Calculated properties

At the PW91 level, a face-centered cubic cobalt(001) slab (7.0 Å thick film) (remark: doubtful: it includes the strain energy of another functional's geometry) shows a surface energy of 2.5 J/m2. In the lab, Co (Fm-3m) shows a mean surface energy of 1.95 J/m² (solid-vapour, near melting point).